First-principles data

compound & case & theory & remark & result \\
\hline
an isolated pair of neutral In and Os atoms & lowest electronic state found, head-on collision, by centre-of-mass energy & scalar-relativistic ωB97M-V & not checked against measurements & distance of closest approach (at 300 eV) 0.988 Å; distance of closest approach (at 1000 eV) 0.744 Å; distance of closest approach (at 3000 eV) 0.549 Å \\
isolated neutral Na–Ba atom pair & lowest state found, head-on (180° c.m. scattering), c.m. energies & scalar-relativistic MP2 & not checked against measurements; less sure, as one determinant describes the pair poorly & distance of closest approach (at 3 eV) 2.280 Å \\
isolated neutral Ag–Hg atom pair & lowest state found, head-on (180° c.m. scattering), c.m. energies & scalar-relativistic ωB97M-V & not checked against measurements & distance of closest approach (at 1000 eV) 0.755 Å; distance of closest approach (at 3000 eV) 0.555 Å \\
isolated neutral Ni–Tl atom pair & lowest state found, head-on (180° c.m. scattering), c.m. energies & scalar-relativistic MP2 & not checked against measurements; lacks spin-orbit coupling, which matters here; less sure, as one determinant describes the pair poorly; far from CCSD(T), as second order isn't enough & distance of closest approach (at 10 eV) 1.589 Å \\
an isolated pair of neutral Mg and Cd atoms & lowest electronic state found, head-on collision, by centre-of-mass energy & scalar-relativistic r2SCAN & not checked against measurements & distance of closest approach (at 1 eV) 2.316 Å; distance of closest approach (at 3 eV) 1.993 Å; distance of closest approach (at 10 eV) 1.607 Å; distance of closest approach (at 30 eV) 1.292 Å; distance of closest approach (at 100 eV) 1.006 Å; distance of closest approach (at 300 eV) 0.757 Å \\
an isolated pair of neutral Ni and Cu atoms & lowest electronic state found, head-on collision, by centre-of-mass energy & scalar-relativistic LDA & not checked against measurements & distance of closest approach (at 1 eV) 1.587 Å; distance of closest approach (at 3 eV) 1.515 Å; distance of closest approach (at 10 eV) 1.368 Å; distance of closest approach (at 30 eV) 1.184 Å; distance of closest approach (at 100 eV) 0.958 Å; distance of closest approach (at 300 eV) 0.745 Å \\
an isolated pair of neutral B and Si atoms & lowest electronic state found, head-on collision, by centre-of-mass energy & scalar-relativistic r2SCAN & not checked against measurements & distance of closest approach (at 1 eV) 1.400 Å; distance of closest approach (at 3 eV) 1.330 Å; distance of closest approach (at 10 eV) 1.174 Å; distance of closest approach (at 30 eV) 0.933 Å; distance of closest approach (at 100 eV) 0.647 Å; distance of closest approach (at 300 eV) 0.4467 Å \\
isolated neutral Sr–Sn atom pair & lowest state found, head-on (180° c.m. scattering), c.m. energies & scalar-relativistic MP2 & not checked against measurements & distance of closest approach (at 1 eV) 2.425 Å; distance of closest approach (at 3 eV) 2.211 Å; distance of closest approach (at 10 eV) 1.855 Å; distance of closest approach (at 30 eV) 1.545 Å; distance of closest approach (at 100 eV) 1.214 Å; distance of closest approach (at 300 eV) 0.940 Å \\